Mg_i in amorphous Ti₃₅Al₁₅N₅₀, relaxed from the largest voids, mean over sites | RPBE on r2SCAN geometries (remark: the same calculation in r2SCAN missed its lab check; a learned potential made the glass; an estimate, as the glass settled further at some sites; single hops understate the barrier to diffusion) | saddle-point energy of the lowest-barrier hop relative to bulk Mg: 1.62 eV
In_i in amorphous TiN, relaxed from the largest voids, mean over sites | PBEsol on r2SCAN geometries (remark: the same calculation in r2SCAN missed its lab check; a learned potential made the glass; the glass settled further at some sites; single hops understate the barrier to diffusion) | saddle-point energy of the lowest-barrier hop relative to bulk In: 4.35 eV
Mo_i in amorphous TaC, relaxed from the largest voids, mean over sites | PBEsol on r2SCAN geometries (remark: the same calculation in r2SCAN missed its lab check; a learned potential made the glass; a lower path may be missing; an estimate, as the glass settled further at some sites; the glass settled further at some sites; single hops understate the barrier to diffusion) | saddle-point energy of the lowest-barrier hop relative to bulk Mo: 1.21 eV
Na_i in amorphous Ta₂N, relaxed from the largest voids, mean over sites | r2SCAN meta-GGA (remark: this method missed its lab check; a learned potential made the glass; the glass settled further at some sites; a lower path may be missing; an estimate, as the glass settled further at some sites; single hops understate the barrier to diffusion) | saddle-point energy of the lowest-barrier hop relative to bulk Na: 4.15 eV
In_i in amorphous Ru₇₀Ta₃₀, relaxed from the largest voids, mean over sites | r2SCAN meta-GGA (remark: not checked against measurements; a learned potential made the glass; other atoms move most in some hops) | saddle-point energy of the lowest-barrier hop relative to bulk In: 2.35 eV
Al_i in amorphous Ta₃₆Si₁₄N₅₀, relaxed from the largest voids, mean over sites | RPBE on r2SCAN geometries (remark: the same calculation in r2SCAN missed its lab check; a learned potential made the glass; the glass settled further at some sites; an estimate, as the glass settled further at some sites; single hops understate the barrier to diffusion) | saddle-point energy of the lowest-barrier hop relative to bulk Al: 1.21 eV
Rh_i in amorphous Ta₄N₅, relaxed from the largest voids, mean over sites | RPBE on r2SCAN geometries (remark: the same calculation in r2SCAN missed its lab check; a learned potential made the glass; an estimate, as the glass settled further at some sites; the glass settled further at some sites; single hops understate the barrier to diffusion) | saddle-point energy of the lowest-barrier hop relative to bulk Rh: 1.62 eV
Ru_i in amorphous W₂N, relaxed from the largest voids, mean over sites | r2SCAN meta-GGA (remark: this method missed its lab check; a learned potential made the glass; a lower path may be missing; an estimate, as the glass settled further at some sites; single hops understate the barrier to diffusion) | saddle-point energy of the lowest-barrier hop relative to bulk Ru: 2.21 eV
Ti_i in amorphous WSi₂, relaxed from the largest voids, mean over sites | RPBE on r2SCAN geometries (remark: the same calculation in r2SCAN missed its lab check; a learned potential made the glass; single hops understate the barrier to diffusion) | saddle-point energy of the lowest-barrier hop relative to bulk Ti: 0.14 eV
Re_i in amorphous Ni₅₀Zr₅₀, relaxed from the largest voids, mean over sites | r2SCAN meta-GGA (remark: not checked against measurements; a learned potential made the glass; some hops end in hardly any well; other atoms move most in some hops) | saddle-point energy of the lowest-barrier hop relative to bulk Re: 1.48 eV
Ta_i in amorphous Ni₅₀Ta₅₀, relaxed from the largest voids, mean over sites | RPBE on r2SCAN geometries (remark: not checked against measurements; a learned potential made the glass; some hops don't start from their lowest state) | saddle-point energy of the lowest-barrier hop relative to bulk Ta: 2.20 eV
an extra Zr atom in amorphous TaC, relaxed from the largest voids, mean over sites | r2SCAN meta-GGA (remark: this method missed its lab check; a learned potential made the glass; an estimate, as the glass settled further at some sites; the glass settled further at some sites; single hops understate the barrier to diffusion) | saddle-point energy of the lowest-barrier hop relative to bulk Zr: 0.82 eV
Si_i in amorphous TaC, relaxed from the largest voids, mean over sites | PBEsol on r2SCAN geometries (remark: the same calculation in r2SCAN missed its lab check; a learned potential made the glass; the glass settled further at some sites; an estimate, as the glass settled further at some sites; single hops understate the barrier to diffusion) | saddle-point energy of the lowest-barrier hop relative to bulk Si: 1.21 eV
an extra Y atom in amorphous TaC, relaxed from the largest voids, mean over sites | PBEsol on r2SCAN geometries (remark: the same calculation in r2SCAN missed its lab check; a learned potential made the glass; an estimate, as the glass settled further at some sites; the glass settled further at some sites; other atoms move most in some hops; single hops understate the barrier to diffusion) | saddle-point energy of the lowest-barrier hop relative to bulk Y: 1.12 eV
an extra Hf atom in amorphous TaN, relaxed from the largest voids, mean over sites | RPBE on r2SCAN geometries (remark: the same calculation in r2SCAN missed its lab check; a learned potential made the glass; an estimate, as the glass settled further at some sites; single hops understate the barrier to diffusion) | saddle-point energy of the lowest-barrier hop relative to bulk Hf: 1.56 eV
Zr_i in amorphous Ni₆₀Nb₄₀, relaxed from the largest voids, mean over sites | r2SCAN meta-GGA (remark: not checked against measurements; a learned potential made the glass; other atoms move most in some hops) | saddle-point energy of the lowest-barrier hop relative to bulk Zr: 2.46 eV
Mg_i in amorphous W₂N, relaxed from the largest voids, mean over sites | RPBE on r2SCAN geometries (remark: the same calculation in r2SCAN missed its lab check; a learned potential made the glass; the glass settled further at some sites; an estimate, as the glass settled further at some sites; single hops understate the barrier to diffusion) | saddle-point energy of the lowest-barrier hop relative to bulk Mg: 1.61 eV
an extra Al atom in amorphous Ta2N, relaxed from the largest voids, mean over sites | PBEsol on r2SCAN geometries (remark: the same calculation in r2SCAN missed its lab check; a learned potential made the glass; a lower path may be missing; other atoms move most in some hops; the glass settled further at some sites; an estimate, as the glass settled further at some sites; single hops understate the barrier to diffusion) | saddle-point energy of the lowest-barrier hop relative to bulk Al: 2.06 eV
La_i in amorphous Ti₃₅Al₁₅N₅₀, relaxed from the largest voids, mean over sites | PBEsol on r2SCAN geometries (remark: the same calculation in r2SCAN missed its lab check; a learned potential made the glass; an estimate, as the glass settled further at some sites; single hops understate the barrier to diffusion) | saddle-point energy of the lowest-barrier hop relative to bulk La: 1.33 eV